Simulation summary

Formula; System; Functional; Remark; TS energy vs. gas-phase reactant [eV]
acac loss from adsorbed Ru(acac)2(CO)2, giving Ru(acac)(CO)2* and acac*, over Ru(0001) at a precoverage of 12.6 Si atoms per nm²; 1.59 nm² cell, acac: acetylacetonate; rev-vdW-DF2; "this method missed its lab check on clean surfaces' barriers; the layer has a lower arrangement that the search missed; the search may have missed a lower arrangement of the layer; the path may rise further; only an estimate, as no saddle converged"; -0.27